Compound & Symmetry & Case & Method & Remark & Result \\
\hline
3C-carborundum & No. 216 & zinc on the silicon site, 3C polytype, charge 0, spin 1, about C3v symmetry, nucleus: C with 4 Si at 1.88 to 1.89 Å, 2.95 Å from the atom with the most spin, mean of 3 alike & HSE06 hybrid DFT & - & ¹³C isotropic hyperfine parameter a$_{iso}$ 3.15 MHz; dipolar part of the ¹³C hyperfine interaction, (A∥ − A$_{iso}$)/2 1.75 MHz; net spin within the atom's Voronoi cell 0.029 electrons; N$_s$↑ − N$_s$↓ in the atom's PAW sphere 0.002 electrons; l = 1 component of the spin population in the atom's PAW sphere 0.018 electrons \\
dissociation of N(CH$_3$)$_2$* into CH$_3$NCH$_2$* and H* on the Al-terminated Al$_3$Ta(110) surface precovered with 17.2 Al atoms/nm² & - & A = 1.4 nm² & rev-vdW-DF2 & not checked against measurements; the surface itself rearranges & ΔE$_{rxn}$ (species adsorbed separately) 0.81 eV \\
isolated slab with 8 metal-atom layers built from bulk ferroelectric Pca21 Hf$_{0.5}$Zr$_{0.5}$O$_2$ in the (101) orientation & - & polarization along the c axis, alternating Hf/Zr layers, coverage of 2 H$_2$O per 37 Å² on each surface & r2SCAN+rVV10 & not checked against measurements; it may have no barrier to the lower form; only metastable & percentage change from bulk in the separation of cation layers 3 and 4 (labelled from the positively polarised face) -0.8 %; percentage change from bulk in the separation of cation layers 5 and 6 (labelled from the positively polarised face) 0.5 %; percentage change from bulk in the separation of cation layers 6 and 7 (labelled from the positively polarised face) 3.7 % \\
N* on Ru(10$\bar{1}$1) & - & N at its most stable site, 1.5 atoms/nm² & rev-vdW-DF2 & - & Δr$_{max}$ (host atoms) 0.07 Å; elastic strain energy stored in the host lattice 0.13 eV \\
cubic calcium difluoride (CaF$_2$) & No. 225 & nickel on the calcium site adjacent to a calcium vacancy, lowest-energy structure on the migration pathway & HSE06 hybrid DFT & a rival form or path lies close; not checked against measurements & relaxation volume in charge state -2 with the Fermi level at the valence band maximum 11.9 Å^3; trace of the relaxation volume tensor for q = -2, E$_F$ at the CBM -12.5 Å^3 \\
hydroxylated m-HfO$_2$($\bar{1}$11) with terminal and bridging OH coverages of 2.3 and 2.3 nm⁻² & - & S atom (in COS; bonded to C, and to Hf of the surface) of reacted COS (turned into CHO2S (with OH from the slab, on Hf)), coverage = 0.76/nm2 & PBEsol ΔSCF on r2SCAN+rVV10 geometries & not checked against measurements; other products may be lower & S 2p3/2 binding energy shift relative to S bonded to C in gas-phase COS -3.27 eV \\
zinc-blende SiGe & - & phosphorus on the silicon site adjacent to a silicon vacancy, ordered alloy, total magnetic moment 1 μB for q = 0 and 2 μB for q = -1 & r2SCAN + one-dimensional multiphonon theory with HSE06 coupling & the spin is unsure; the same atoms are lower as another defect; from an extrapolated curve; other routes probably dominate; such values missed their lab check badly, and real capture can be far faster & electron capture cross-section σ$_n$ at 300 K via direct multiphonon emission, defect charge q = 0 before capture 1.1e-21 cm²; hole capture cross section by direct multiphonon emission at 300 K for the defect in charge state -1 9.2e-20 cm² \\
MFM capacitor at 0 V (ferroelectric: Pca21 Hf$_{0.5}$Zr$_{0.5}$O$_2$ (111), both electrodes: Ir (111)) & - & 6 cation planes thick, ordered alloy, fcc Ir strained to fit the film, abrupt single-domain model, polarization counted from cubic fluorite, with 1/2 F added for each outermost cation at its top interface, polarized away from the top interface, at the interface that the polarization points away from & r2SCAN+rVV10 & not checked against measurements & N$_{contacts}$/A for Hf(film)–Ir(electrode) 4.4 per nm²; length of the shortest contact between hafnium in the film and iridium in the electrode 3.53 Å; avg. contact length, film Hf to electrode Ir 3.59 Å; N$_{contacts}$/A for Zr(film)–Ir(electrode) 4.4 per nm²; length of the shortest contact between zirconium in the film and iridium in the electrode 3.67 Å; avg. contact length, film Zr to electrode Ir 3.72 Å \\